{"formula": "tetragonal AlGaIrRu", "sg": "P4mm", "case": "(110)-oriented surface, 6.3 Å thick film", "xc": "PBE", "average DOS within approximately ±0.2 eV of the Fermi level [states/eV per atom]": 0.897}
{"formula": "Pt", "sg": "Fm-3m", "case": "Mn substituting for Pt, 1 in 27", "xc": "PBEsol", "net spin magnetisation per cell [Bohr magnetons]": 4.908, "maximum local spin moment [Bohr magnetons]": 3.662}
{"formula": "trigonal SnLi2F6", "sg": "P-31m", "case": "(10-10)-oriented surface, 17.5 Å thick film", "xc": "r²SCAN", "ionisation energy [eV]": 9.33}
{"formula": "orthorhombic NiGe", "case": "(100)-oriented surface, 13.5 Å thick film", "xc": "PBE", "nearest-neighbor distance averaged over all atoms [angstrom]": 2.367, "height difference between the highest and lowest nuclei in the film [angstrom]": 12.72, "shortest nearest-neighbor distance [angstrom]": 2.330}
{"formula": "tetragonal ordered In0.5Ga0.5Se", "sg": "P4/mmm", "case": "(110)-oriented surface, 8.5 Å thick film", "xc": "PBEsol", "remark": "doubtful: the k-mesh, or the interpolation on it, may be too coarse", "work function φ [eV]": 4.55}
{"formula": "monoclinic Al2ScB5N8", "sg": "Cm", "xc": "PET-OMat-S (machine-learned potential)", "formation enthalpy [eV per atom]": -0.89}
{"formula": "RuNiGe2", "sg": "P4/mmm", "case": "(110) surface, 6.4 Å film", "xc": "PBE", "specific surface energy [J m⁻²]": 0.86}
{"formula": "Nb", "case": "(110)-oriented slab, thickness of about 12 Å, with substitution of the outermost Nb by Fe", "xc": "PBEsol", "theoretical energy gap [eV]": 0.00}